DFT results

We ran PBEsol ΔSCF on r²SCAN+rVV10 geometries on a Hf atom (bonded to 4 Cl, and to 2 O of the surface) of intact adsorbed HfCl4 on SiO$_2$(0001) (α-quartz, 9.7 geminal silanols/nm²) (0.70 nm⁻² coverage) (remark: not checked against measurements; less sure for a transition metal in a compound) and found that its core-level Hf 4f7/2 binding-energy shift (relative to Hf bonded to 4 Cl in gaseous HfCl4) is -1.44 eV. We ran HSE06 ΔSCF on r²SCAN+rVV10 geometries on a surface Hf atom (bonded to 6 O, and to Cl of the adsorbate; 3.2 Å below the adsorbate-free surface's top heavy atom) beside intact adsorbed TiCl4 on am-HfO$_2$ with a surface OH concentration of 6.7 per nm² (0.84 nm⁻² coverage) (remark: its lab check passed, but had no case like this; one small patch, and a learned potential made the glass; a bond of the surface opens; less sure for a transition metal in a compound) and found that its core-level Hf 4f7/2 binding-energy shift (relative to the substrate's own line) is 0.80 eV.